Simulation summary

| compound | space group | method | cell volume per atom [A^3/atom] |
|---|---|---|---|
| monoclinic RuInSrO5 | P2_1/c | DFT (r2SCAN) | 12.8 |
| hexagonal BeZn2O3 | P6_3mc | DFT (r2SCAN) | 9.9 |
| monoclinic Be3MgO4 | Cc | DFT (r2SCAN) | 7.8 |
| monoclinic WNF | P2_1/c | DFT (r2SCAN) | 12.4 |
| orthorhombic PtCaBaAs2 | Pmmn | DFT (r2SCAN) | 25.0 |
| monoclinic SiTeSe | C2/m | r²SCAN+rVV10 | 31.6 |
| orthorhombic HfGa2O5 | Cmc2_1 | DFT (r2SCAN) | 11.9 |
| orthorhombic Mo2PtCuS6 | C222_1 | r²SCAN+rVV10 | 17.4 |